compound & symmetry & case & method & remark & result & expt. \\
\hline
In4Al4As5Sb3 & Cm & P substituting for As (site 3 of 5), 1 in 10 & HSE06 & - & calculated widest gap near the Fermi level 0.779 eV; calculated gap between filled and empty levels 0.779 eV & - \\
delafossite LaCuO$_{2}$ & - & sulfur-on-oxygen substitution (S$_\text{O}$), 1 out of 16 & PBEsol & - & calculated widest gap near the Fermi level 2.225 eV; calculated gap between filled and empty levels 2.225 eV & - \\
ScNiF5 & C2/c & - & r2SCAN+rVV10 & not the ground state & calculated widest gap near the Fermi level 3.062 eV; calculated gap between filled and empty levels 3.062 eV & - \\
La3BiO7 & Cmcm & Ca substituting for La (7-fold site), 1 in 12 & HSEsol & - & calculated widest gap near the Fermi level 1.546 eV; calculated gap between filled and empty levels 1.546 eV; net spin moment of the cell 1 μB; largest spin moment on one atom 0.811 μB & - \\
Ga4Al3P4As3 & Imm2 & neutral P vacancy (site 1 of 4), 28-atom cell & HSE06 & - & calculated widest gap near the Fermi level 0.928 eV; calculated gap between filled and empty levels 0.000 eV & - \\
In$_{5}$Al$_{3}$P$_{7}$As & R3m, #160 & - & HSE06 & - & calculated widest gap near the Fermi level 1.459 eV; calculated gap between filled and empty levels 1.459 eV & - \\
Bi$_{5}$SbS$_{4}$Te$_{5}$ & P3m1, #156 & - & HSE06+D3(BJ) & - & calculated widest gap near the Fermi level 0.462 eV; calculated gap between filled and empty levels 0.462 eV & - \\
lanthanum stannate pyrochlore & - & neodymium-on-lanthanum substitution (Nd$_\text{La}$), 1 out of 8 & HSE06 & doubtful & calculated widest gap near the Fermi level 3.951 eV & undoped La2Sn2O7 (pyrochlore, Fd-3m): band gap 4.5 eV \\
rock-salt PbTe & Fm-3m & Ti substituting for Pb, 1 in 16 & DD-RSH-CAM & doubtful & calculated widest gap near the Fermi level 1.135 eV; calculated gap between filled and empty levels 1.135 eV & undoped PbTe (rock salt, Fm-3m): band gap 0.31 eV (300 K) \\
Sr2Mn2OSe2F2 & I4/mmm & P substituting for Se, 1 in 8 & r2SCAN & - & calculated widest gap near the Fermi level 1.107 eV; calculated gap between filled and empty levels 0.000 eV & - \\
BaYCuTe$_{3}$ & Cmcm, #63 & - & WC & - & calculated widest gap near the Fermi level 0.486 eV; calculated gap between filled and empty levels 0.486 eV & - \\
Rb$_{3}$LuF$_{6}$ & C2/m, #12 & bromine-on-fluorine substitution (Br$_\text{F}$) (3-fold site), 1 out of 18 & r2SCAN+D3(BJ)-ATM & - & calculated widest gap near the Fermi level 5.859 eV; calculated gap between filled and empty levels 5.859 eV & - \\
vacancy-ordered double perovskite cesium hexaiodotellurate(IV) & - & neutral interstitial tellurium (Te$_\text{i}$), 36-atom supercell & DD-RSH-CAM & - & calculated widest gap near the Fermi level 2.145 eV; calculated gap between filled and empty levels 2.145 eV & undoped Cs2TeI6 (Fm-3m): optical gap 1.59 eV (approximate, UV-visible diffuse reflectance) \\
indium gallium zinc oxide & R3m, #160 & hydrogen-on-gallium substitution (H$_\text{Ga}$), 1 out of 4 & PBEsol & - & calculated widest gap near the Fermi level 1.310 eV; calculated gap between filled and empty levels 0.000 eV & undoped InGaZnO4 (R-3m): band gap 3.5 eV (single crystal) \\
SrCu2B2O6 & I4/mcm & Al substituting for B, 1 in 8 & HSE06 & not the ground state & calculated widest gap near the Fermi level 3.320 eV; largest spin moment on one atom 0.743 μB & - \\
Bi$_{3}$InO$_{6}$ & R$\bar{3}$, #148 & thallium-on-indium substitution (Tl$_\text{In}$) (site 2 of 2), 1 out of 4 & HISS & - & calculated widest gap near the Fermi level 3.800 eV; calculated gap between filled and empty levels 3.800 eV & - \\